We ran HSE06 on a (110) thin film of AlRh2Ta (≈10 Å thick, Al → Sn substitution at the outermost Al sites) and found that its DOS near E_F (about ±0.2 eV) is 0.445 states/eV per atom. We ran HSE06 on Ti4Au4Al3Tl in P-43m and found that its theoretical bandgap energy is 0.94 eV. We ran MACE-MPA-0 (machine-learned potential) on Cu2NiCo in #166 and found that its volume is 11.4 Å³/atom. We ran MS-B86bl on Nb on the Sn site (Nb_Sn) in Cu3Au-type SnNi3 (substitution level 1/8) (remark: doubtful: it includes the strain energy of another functional's geometry) and found that its substitutional energy is -0.47 eV. When In2Pd4ZrHf (11-20) in #187 (6.7 Å thin film) is calculated with PET-MAD-S 1.6 (machine-learned potential), the surface energy per unit area is 1.57 J m-2. We ran r2SCAN+rVV10 on the (100) surface of TiPdNiAu in I-4m2 (9.6 Å film) and found that its work function Φ is 4.57 eV. We ran r2SCAN on Hf on the Zr site (Hf_Zr) in Ti2ZrN3 in #164 (substitution level 1/8) and found that its a is 3.082 Å, its cell parameter along the c axis is 15.06 Å, its mean dopant–neighbour distance over the 6 closest atoms is 2.222 Å and its atomic volume change ΔΩ/Ω_0 is -0.129 %. When W on the Re site (W_Re) in ReRbO4 in #88 (substitution level 1/8) is calculated with PBEsol, the theoretical maximum gap around the Fermi energy is 4.027 eV and the theoretical E_gap (HOMO-LUMO) is 0.055 eV. We ran r2SCAN on the (100) surface of HfTa2Ge2 in P4/mbm (10.4 Å film) and found that its surface energy per unit area is 2.38 J m-2. We ran WC on Bi2Se3O10 in #15 and found that its theoretical maximum gap around the Fermi energy is 3.376 eV and its theoretical E_gap (HOMO-LUMO) is 3.376 eV. We ran r2SCAN on Br on the I site (Br_I) (site 2 of 2) in a sheet of Bi2SSeI2 (substitution level 1/12) (remark: doubtful) and found that its conduction band minimum below the vacuum level is 4.46 eV. When AlB3N4 in #160 is calculated with HSE06, the theoretical maximum gap around the Fermi energy is 4.332 eV and the theoretical E_gap (HOMO-LUMO) is 4.332 eV. When a neutral Br vacancy (V_Br) (site 3 of 3) in Nb2Cs5S4Br9 in #71 (40-atom supercell) is calculated with HSE06 (remark: doubtful), the theoretical maximum gap around the Fermi energy is 1.703 eV. When a neutral H vacancy (V_H) (site 1 of 2) in alpha-CaB2H8 in #70 (44-atom supercell, elemental reference states) is calculated with r2SCAN, the E_f is 1.77 eV. When the (001) surface of AgCu4 in C2/m (4.1 Å film) is calculated with r2SCAN, the mean nearest-neighbour (NN) spacing is 2.487 Å, the geometric slab thickness excluding atomic radii is 3.022 Å and the minimum distance between any two atoms is 2.467 Å. When the (110) surface of LaZrPd2 in P4/mmm (9.5 Å film) is calculated with HSE06, the theoretical bandgap energy is 0.00 eV. We ran r2SCAN+rVV10+SOC on Ta on the Zr site (Ta_Zr) in SnTiZr in #129 (substitution level 1/8) and found that its DOS near E_F (about ±0.4 eV) is 0.858 states/eV per atom. We ran HSE06 on the (10-10) surface of CaNi2 in P63/mmc (4.3 Å film) (remark: doubtful: it includes the strain energy of another functional's geometry) and found that its surface energy per unit area is 0.50 J m-2. We ran r2SCAN on the (110) surface of Sc4Ni5Zn in P4/mmm (6.6 Å film) and found that its mean nearest-neighbour (NN) spacing is 2.575 Å, its geometric slab thickness excluding atomic radii is 4.608 Å and its minimum distance between any two atoms is 2.367 Å. When a neutral Ni vacancy (V_Ni) (next to 6 Au and 6 Ni) in Au2Ni7 in #162 (27-atom supercell) is calculated with r2SCAN+rVV10, the DOS near E_F (about ±0.4 eV) is 1.061 states/eV per atom, the spin polarization near the Fermi level is -69.54 %, the total spin moment m_s of the cell is 15.33 μB and the highest spin magnetic moment among all atomic sites is 0.884 μB. We ran r2SCAN+rVV10 on a nanosheet of AlNi5Se2 in #139 (3-layer slab) (remark: doubtful) and found that its cleaving energy is 0.41 J m-2. When Cr4CP3 in #5 is calculated with PBEsol, the volume is 10.7 Å³/atom. We ran PET-OMAD-S (machine-learned potential) on AgLi2PSe4 in #121 and found that its c44 is 10.31 GPa, its highest phonon frequency at q = 0 for the cell used in the calculation is 422.2 cm-1, its E_mix (ref. Li3PSe4 and Ag3PSe4, both I-42m) is -3.900 meV per atom, its ν_VRH is 0.360, its polycrystalline longitudinal elastic wave velocity v_l is 3.401 km s⁻¹ and its polycrystalline transverse sound velocity is 1.590 km s⁻¹. When the (100) surface of CoTi2Ge2 in P4/mbm (9.1 Å film) is calculated with SOGGA, the work function Φ is 3.92 eV. We ran PBEsol on TlIO4 (100) in #88 (8.8 Å thin film) and found that its conduction band minimum below the vacuum level is 5.33 eV. We ran r2SCAN+rVV10 on W on the Hf site (W_Hf) in cotunnite HfO2 (substitution level 1/8) and found that its substitutional energy is 6.69 eV. When the (110) surface of La4AgAl in P4/mmm (10.9 Å film) is calculated with LDA (remark: doubtful: it includes the strain energy of another functional's geometry), the surface energy per unit area is 0.90 J m-2. When YTi2S4I in P4/mmm is calculated with LDA, the DOS near E_F (about ±0.2 eV) is 0.631 states/eV per atom. We ran PBEsol on Ca on the Mg site (Ca_Mg) (10-fold site) in PtYMg5 in #63 (substitution level 1/30) and found that its substitutional energy is 0.08 eV. When a neutral Ba-on-Ca antisite defect (Ba_Ca) (next to 12 Al, 3 Ba and 1 Ca) in Al8Ca3Ba in #160 (48-atom supercell) is calculated with r2SCAN, the average outward breathing displacement of the defect's nearest neighbours is 0.042 Å and the largest displacement of a host atom is 0.069 Å. When InBP2 (11-20) in #160 (3.6 Å thin film) is calculated with PET-MAD-S 1.6 (machine-learned potential), the surface energy per unit area is 0.18 J m-2. When In3ZnBa (100) in #107 (9.4 Å thin film) is calculated with r2SCAN, the DOS near E_F (about ±0.2 eV) is 0.572 states/eV per atom.